Computed values

Compound	Functional	Valence offset (film less substrate) [eV]	Conduction offset (film less substrate) [eV]
P63mc GaN(10-10) on Pcca BiGaO3(100), fit 2	r2SCAN+rVV10 with HSE06 band edges	0.461	0.720